Cl2 F4 Se1 Tl2 (I4/mmm, tetragonal) by r2SCAN+rVV10 => heat of formation -1.50 eV atom⁻¹
Au6 Ga1 In2 (P-62m, hexagonal) by DFT-r2SCAN => heat of formation -0.09 eV atom⁻¹